DFT results

With r2SCAN+D4, we obtain for Bi2Se2S (Pnma) a mass per unit volume of 7.25 g/cm^3 and a formation energy with respect to competing phases of 13 meV per atom.
With r2SCAN+U, we obtain for rhombohedral CoNiLa₂O₆ (R-3, No. 148) a mass per unit volume of 7.12 g/cm^3 and a formation energy with respect to competing phases of -13 meV per atom.
With r2SCAN+rVV10, we obtain for EuNi2P4 (Fddd) a mass per unit volume of 5.77 g/cm^3, a formation energy with respect to competing phases of 4 meV per atom, a cohesive energy of 4.55 eV/atom and a density of states at the Fermi energy of 0.43 per eV per atom.
With DFT-r2SCAN, we obtain for KInSn2 (I-42d) a mass per unit volume of 4.98 g/cm^3, a formation energy with respect to competing phases of 31 meV per atom and a cohesive energy of 2.69 eV/atom.
Calculations on tetragonal TiLuSi (P4/nmm, No. 129) (without spin polarization) with DFT-r2SCAN yield a mass per unit volume of 7.17 g/cm^3, a cohesive energy of 5.27 eV/atom and a density of states at the Fermi energy of 0.72 per eV per atom.
Calculations on tetragonal SnPt₂Th₂ (P4/mbm, No. 127) with DFT-r2SCAN yield a mass per unit volume of 13.41 g/cm^3, a formation energy with respect to competing phases of 10 meV per atom, a cohesive energy of 6.52 eV/atom and a density of states at the Fermi energy of 0.48 per eV per atom.
Calculations on monoclinic Al₂Mg₂SbN₅ (P2₁, No. 4) with r2SCAN+rVV10 yield a mass per unit volume of 4.07 g/cm^3, a formation energy with respect to competing phases of 18 meV per atom and a cohesive energy of 4.81 eV/atom.
With r2SCAN+rVV10, we obtain for Zn4Si2O7(OH)2·H2O (Imm2) a mass per unit volume of 3.52 g/cm^3, a formation energy with respect to competing phases of 17 meV per atom and a cohesive energy of 4.62 eV/atom. As measured, it has a density of 3.4 g/cm³ (hemimorphite).
With DFT-r2SCAN, we obtain for orthorhombic BeCoSi (Imm2, No. 44) (without spin polarization) a mass per unit volume of 5.51 g/cm^3, a cohesive energy of 4.72 eV/atom and a density of states at the Fermi energy of 0.29 per eV per atom.
Calculations on Cs2LuInBr6 (P21/c) with DFT-PBE yield a mass per unit volume of 4.16 g/cm^3, a formation energy with respect to competing phases of 0 meV per atom and a cohesive energy of 3.27 eV/atom.
With r2SCAN+D4, we obtain for monoclinic C₁₂N₈S₂ (C2/m, No. 12) a mass per unit volume of 1.67 g/cm^3 and a formation energy with respect to competing phases of 454 meV per atom.
With r2SCAN+rVV10, we obtain for orthorhombic VAgTl₂Se₄ (Fddd, No. 70) a mass per unit volume of 6.68 g/cm^3, a formation energy with respect to competing phases of -4 meV per atom and a cohesive energy of 3.51 eV/atom.
Calculations on tetragonal GaCoLiH₅ (P4/nmm, No. 129) with DFT-PBE yield a mass per unit volume of 4.01 g/cm^3, a formation energy with respect to competing phases of 68 meV per atom, a cohesive energy of 2.67 eV/atom and a density of states at the Fermi energy of 0.03 per eV per atom.
With DFT-r2SCAN, we obtain for orthorhombic Ni₄BaLiAs₃ (Cmcm, No. 63) (without spin polarization) a mass per unit volume of 6.99 g/cm^3, a cohesive energy of 4.03 eV/atom and a density of states at the Fermi energy of 0.50 per eV per atom.
Calculations on monoclinic ThK₂O₃ (C2/m, No. 12) with DFT-PBE yield a mass per unit volume of 5.20 g/cm^3, a formation energy with respect to competing phases of -146 meV per atom and a cohesive energy of 5.49 eV/atom. When ThK2O3 (monoclinic, Li2TiO3 type, C2/c) is measured, the density is 5.4 g/cm³ (experimental density).
Calculations on monoclinic Th₂ScTe₇ (P2₁/m, No. 11) (without spin polarization) with r2SCAN+rVV10 yield a mass per unit volume of 7.31 g/cm^3, a cohesive energy of 4.68 eV/atom and a density of states at the Fermi energy of 0.13 per eV per atom.
With r2SCAN+rVV10, we obtain for tetragonal MgNa₂Cl₄ (I-42d, No. 122) a mass per unit volume of 2.02 g/cm^3, a formation energy with respect to competing phases of 58 meV per atom and a cohesive energy of 3.46 eV/atom.
Calculations on trigonal Be₂TaC₂ (P-3m1, No. 164) (without spin polarization) with DFT-r2SCAN yield a mass per unit volume of 8.64 g/cm^3, a cohesive energy of 6.58 eV/atom and a density of states at the Fermi energy of 0.12 per eV per atom.
With r2SCAN+rVV10, we obtain for hexagonal SnBr₂ (P6₃/m, No. 176) a mass per unit volume of 4.85 g/cm^3, a formation energy with respect to competing phases of -208 meV per atom and a cohesive energy of 2.97 eV/atom. As measured, SnBr2 (Pnma) has a density of 4.92 g/cm³ and a cohesive energy of 2.71 eV per atom (heats of formation).
With r2SCAN+rVV10, we obtain for beta-MoTe₂ a mass per unit volume of 7.46 g/cm^3, a formation energy with respect to competing phases of 15 meV per atom, a cohesive energy of 3.96 eV/atom and a density of states at the Fermi energy of 0.21 per eV per atom. Experiment gives it a density of 7.67 g/cm³ (β, monoclinic). Experiment gives MoTe2 (P63/mmc) a cohesive energy of 4.05 eV per atom (heats of formation).
With DFT-PBE, we obtain for tetragonal AuBaF (P4/nmm, No. 129) a mass per unit volume of 7.75 g/cm^3 and a cohesive energy of 4.24 eV/atom.
Calculations on orthorhombic MnRh₂Si (Pnma, No. 62) with DFT-r2SCAN yield a mass per unit volume of 8.63 g/cm^3, a formation energy with respect to competing phases of 74 meV per atom, a cohesive energy of 5.36 eV/atom and a density of states at the Fermi energy of 0.42 per eV per atom.
With r2SCAN+rVV10, we obtain for triclinic TcAgF₇ (P-1, No. 2) a mass per unit volume of 4.43 g/cm^3, a formation energy with respect to competing phases of 17 meV per atom and a cohesive energy of 3.76 eV/atom.
Calculations on Fe3Al2Cr3O12 (R3) with DFT-r2SCAN yield a mass per unit volume of 4.97 g/cm^3, a formation energy with respect to competing phases of 33 meV per atom and a cohesive energy of 5.63 eV/atom.